Calculated properties

Gd3SnC (Pm-3m), (100) surface by DFT-r2SCAN → H2 dissociation barrier relative to the adsorbed molecule at the r2SCAN level 0.05 eV, r2SCAN H2(g) dissociative chemisorption barrier 0.00 eV, dissociative chemisorption energy of H2 with fragments on neighbouring sites at the r²SCAN level -2.69 eV, TS energy for H2 bond scission calculated with the r2SCAN meta-GGA -0.13 eV, adsorption energy of intact H2 (r²SCAN) -0.18 eV
GdZrSb (I4/mmm), (001) surface by DFT-r2SCAN → H2 dissociation barrier relative to the adsorbed molecule at the r2SCAN level 0.56 eV, r2SCAN H2(g) dissociative chemisorption barrier 0.45 eV, dissociative chemisorption energy of H2 with fragments on neighbouring sites at the r²SCAN level -0.39 eV, TS energy for H2 bond scission calculated with the r2SCAN meta-GGA 0.45 eV, adsorption energy of intact H2 (r²SCAN) -0.11 eV